* GdO [R-3m, #166]: r²SCAN+rVV10 max. atomic moment 6.89 Bohr magnetons, Js 0.00 T, lowest energy among non-FM spin configurations, referenced to FM -44 meV per magnetic atom